Calculated properties

Q: What does HSE give for a neutral Sn vacancy defect in InSnI<sub>3</sub> [#148] (30-atom cell, μ<sub>i</sub> = μ<sub>i</sub>(pure element)) (remark: doubtful: it includes the strain energy of another functional's geometry)?
A: The E<sub>form</sub> is 0.58 eV.

Task: estimate the vdW-DF-cx result for a neutral Hf interstitial in CuInHf<sub>2</sub>O<sub>6</sub> [#146] (70-atom cell, μ<sub>i</sub> = μ<sub>i</sub>(pure element)) (remark: doubtful: it includes the strain energy of another functional's geometry).
Answer: E<sub>form</sub> 0.14 eV

Task: estimate the HSE result for a neutral Sn vacancy defect in ordered Sn<sub>0.5</sub>Ge<sub>0.5</sub>Si<sub>2</sub>N<sub>4</sub> [#82] (56-atom cell, μ<sub>i</sub> = μ<sub>i</sub>(pure element)).
Answer: E<sub>form</sub> 7.78 eV

Task: estimate the DFT-LDA result for a neutral S vacancy defect (site 4 of 6) in MgCd<sub>4</sub>HgS<sub>6</sub> [#8] (36-atom cell, μ<sub>i</sub> = μ<sub>i</sub>(pure element)) (remark: doubtful: it includes the strain energy of another functional's geometry).
Answer: E<sub>form</sub> 2.76 eV

Q: What does SOGGA give for a neutral Li-on-Ge antisite in LiLuPdGe [#216] (32-atom cell, μ<sub>i</sub> = μ<sub>i</sub>(pure element))?
A: The E<sub>form</sub> is 2.51 eV.

Task: estimate the PET-OMat-S (machine-learned potential) result for a neutral Sr-on-Tl antisite (site 2 of 2) in ordered Ba<sub>0.5</sub>Sr<sub>0.5</sub>TlI<sub>3</sub> [#146] (30-atom cell, μ<sub>i</sub> = μ<sub>i</sub>(pure element)).
Answer: E<sub>form</sub> -1.71 eV

Task: estimate the DFT-LDA result for a neutral Sc vacancy (site 3 of 3) in Sc5Rh6Ga [Immm] (24-atom cell, from the pure elements) (remark: doubtful: it includes the strain energy of another functional's geometry).
Answer: E<sub>form</sub> 4.01 eV

Q: What does GGA-PBEsol give for a neutral Zr vacancy defect (site 2 of 4) in Zr<sub>4</sub>Mo<sub>4</sub>CN<sub>7</sub> [#6] (32-atom cell, μ<sub>i</sub> = μ<sub>i</sub>(pure element))?
A: The E<sub>form</sub> is 3.20 eV.

Q: What does PET-OMat-S+D3(BJ) (machine-learned potential) give for a neutral Ga-on-As antisite in chalcopyrite Ga<sub>0.5</sub>Al<sub>0.5</sub>As (40-atom cell, μ<sub>i</sub> = μ<sub>i</sub>(pure element))?
A: The E<sub>form</sub> is 2.48 eV.

Q: What does r²SCAN give for a neutral Co vacancy defect (next to 5 Hf and 3 Zr) in ordered Hf<sub>0.75</sub>Zr<sub>0.25</sub>Co [#166] (32-atom cell, μ<sub>i</sub> = μ<sub>i</sub>(pure element))?
A: The E<sub>form</sub> is 1.84 eV.

Q: What does r²SCAN give for a neutral In interstitial in RhIn4 [P2/m] (30-atom cell, In-rich)?
A: The E<sub>form</sub> is 0.59 eV.

Task: estimate the DFT-LDA result for a neutral Ni vacancy defect in PtNiAl<sub>2</sub> [#119] (36-atom cell, μ<sub>i</sub> = μ<sub>i</sub>(pure element)) (remark: doubtful: it includes the strain energy of another functional's geometry).
Answer: E<sub>form</sub> 1.39 eV

Q: What does GGA-PBEsol give for a neutral O vacancy defect (site 1 of 3) in BaSrSiO<sub>4</sub> [#11] (28-atom cell, μ<sub>i</sub> = μ<sub>i</sub>(pure element))?
A: The E<sub>form</sub> is 5.74 eV.

Task: estimate the GGA-PBEsol result for a neutral Si vacancy defect in Ge<sub>3</sub>Si<sub>2</sub>C [#119] (54-atom cell, μ<sub>i</sub> = μ<sub>i</sub>(pure element)).
Answer: E<sub>form</sub> 0.92 eV

Task: estimate the GGA-PBEsol result for a neutral Al vacancy defect (next to 8 Al and 4 Ti) in HfGa2-type TiAl<sub>2</sub> (24-atom supercell, Ti-rich conditions).
Answer: E<sub>form</sub> 1.42 eV

Task: estimate the SevenNet-l3i5 (machine-learned potential) result for a neutral Ge vacancy defect (site 3 of 5) in Si<sub>8</sub>CGe<sub>7</sub> [#25] (32-atom cell, μ<sub>i</sub> = μ<sub>i</sub>(pure element)).
Answer: E<sub>form</sub> 1.63 eV

Q: What does GGA-PBEsol give for a neutral O vacancy (site 3 of 4) in HfTiSi2O8 [P3] (36-atom cell, from the pure elements)?
A: The E<sub>form</sub> is 5.83 eV.

Task: estimate the GGA-PBEsol result for a neutral Au vacancy defect in Ba<sub>2</sub>AuInO<sub>4</sub> [#123] (32-atom cell, μ<sub>i</sub> = μ<sub>i</sub>(pure element)).
Answer: E<sub>form</sub> 1.70 eV

Q: What does HSE give for a neutral As vacancy defect (site 2 of 3) in ordered AlP<sub>0.25</sub>As<sub>0.375</sub>Sb<sub>0.375</sub> [#8] (32-atom cell, μ<sub>i</sub> = μ<sub>i</sub>(pure element)) (remark: doubtful: it includes the strain energy of another functional's geometry)?
A: The E<sub>form</sub> is 4.29 eV.

Task: estimate the r²SCAN result for a neutral Tl interstitial in TlGe<sub>3</sub>SbTe<sub>5</sub> [#8] (30-atom cell, μ<sub>i</sub> = μ<sub>i</sub>(pure element)).
Answer: E<sub>form</sub> 1.08 eV

Q: What does HSE give for a neutral Ru vacancy defect (next to 8 Ti) in Ti<sub>2</sub>Ru<sub>3</sub>Ga [#123] (24-atom cell, μ<sub>i</sub> = μ<sub>i</sub>(pure element)) (remark: doubtful: it includes the strain energy of another functional's geometry)?
A: The E<sub>form</sub> is 3.86 eV.

Task: estimate the HSE06+D3(BJ) result for a neutral Pt vacancy defect (next to 3 S and 3 Se) in SnPt<sub>3</sub>S<sub>4</sub>Se<sub>4</sub> [#8] (36-atom cell, μ<sub>i</sub> = μ<sub>i</sub>(pure element)) (remark: doubtful: it includes the strain energy of another functional's geometry).
Answer: E<sub>form</sub> 3.92 eV

Q: What does HSE give for a neutral N vacancy defect (site 6 of 8) in ordered In<sub>0.375</sub>Ga<sub>0.625</sub>N [#6] (32-atom cell, μ<sub>i</sub> = μ<sub>i</sub>(pure element)) (remark: doubtful: it includes the strain energy of another functional's geometry)?
A: The E<sub>form</sub> is 2.71 eV.

Q: What does PET-OMat-S (machine-learned potential) give for a neutral Ir-on-Co antisite (site 3 of 5) in IrCo<sub>14</sub>Pt [#123] (32-atom cell, μ<sub>i</sub> = μ<sub>i</sub>(pure element))?
A: The E<sub>form</sub> is 0.30 eV.

Task: estimate the HSE result for a neutral Ga vacancy defect (site 2 of 3) in Ga<sub>5</sub>AlN<sub>6</sub> [#25] (48-atom cell, μ<sub>i</sub> = μ<sub>i</sub>(pure element)) (remark: doubtful: it includes the strain energy of another functional's geometry).
Answer: E<sub>form</sub> 7.82 eV

Task: estimate the DFT-LDA result for a neutral Ga-on-In antisite in ordered In<sub>0.25</sub>Ga<sub>0.75</sub>Se [#25] (32-atom cell, μ<sub>i</sub> = μ<sub>i</sub>(pure element)) (remark: doubtful: it includes the strain energy of another functional's geometry).
Answer: E<sub>form</sub> -0.03 eV

Q: What does GGA-PBEsol give for a neutral Ca interstitial in CaSb [#189] (36-atom supercell, Sb-rich conditions) (remark: doubtful: the cell's symmetry or starting geometry may have kept it from a lower structure)?
A: The E<sub>form</sub> is 0.78 eV.

Q: What does r²SCAN give for a neutral vanadium vacancy defect (next to 8 V) in V<sub>3</sub>Mo [#225] (32-atom supercell, V-rich conditions)?
A: The E<sub>form</sub> is 2.87 eV.

Q: What does HSE give for a neutral Pt-on-W antisite in WPt<sub>6</sub>Au [#123] (32-atom cell, μ<sub>i</sub> = μ<sub>i</sub>(pure element)) (remark: doubtful: it includes the strain energy of another functional's geometry)?
A: The E<sub>form</sub> is 1.54 eV.

Q: What does GGA-PBEsol give for a neutral As interstitial in Ba<sub>3</sub>Ca<sub>3</sub>As<sub>2</sub>P<sub>4</sub> [#189] (36-atom cell, μ<sub>i</sub> = μ<sub>i</sub>(pure element))?
A: The E<sub>form</sub> is 0.94 eV.

Task: estimate the GGA-PBEsol result for a neutral B interstitial in MoCrPt14 [P4/mmm] (32-atom cell, from the pure elements).
Answer: E<sub>form</sub> 0.33 eV

Q: What does r2SCAN+rVV10 give for a neutral Ti-on-Si antisite in TiNi<sub>2</sub>Si<sub>2</sub> [#139] (25-atom cell, μ<sub>i</sub> = μ<sub>i</sub>(pure element)) (remark: doubtful: it includes the strain energy of another functional's geometry)?
A: The E<sub>form</sub> is 2.33 eV.